Calculated properties

monoclinic NaBiP2Se6 (P2_1) by r²SCAN+rVV10 → mass density 5.04 g cm⁻³, energy relative to the most stable decomposition products 6 meV per atom, cohesive energy 3.14 eV atom⁻¹
tetragonal BiW2O6 (P4/mmm) by r2SCAN → mass density 9.34 g cm⁻³, energy relative to the most stable decomposition products 267 meV per atom, cohesive energy 5.71 eV atom⁻¹, DOS at the Fermi level 0.35 per eV per atom
cubic Cs2MgMnCl6 (Fm-3m) by LDA → 1/α at 30.4 nm (TDDFT) 147.2 nm, 1/α at 58.4 nm (TDDFT) 9.5 nm, reflectance at a wavelength of 30.4 nm from time-dependent density functional theory 0.38 %, reflectance at a wavelength of 58.4 nm from time-dependent density functional theory 15.2 %, ratio of the absorption depth at 30.4 nm to that at 58.4 nm 15.5
orthorhombic BaNiO2 (Cmcm) by r2SCAN → ΔHf -2.06 eV atom⁻¹
cubic NaLiAuIn (F-43m) by r2SCAN → average volume per atom 19.2 A^3/atom
trigonal Li3Cu2Si (P-3m1) by r²SCAN+rVV10 → ΔHf -0.15 eV atom⁻¹
monoclinic LiAs3O4Cl2 (Pc) by r²SCAN+rVV10 → net spin moment 0.00 μB per atom
cubic Cs2MnBr6 (Fm-3m) by r²SCAN+U+rVV10 → minimum splitting between the top two valence bands near the VBM 0.00 eV, hole effective mass in the lightest direction 1.65 m_e, highest hole effective mass in any crystal direction 1.65 m_e, energy separation to the next band at the valence band maximum 0.00 eV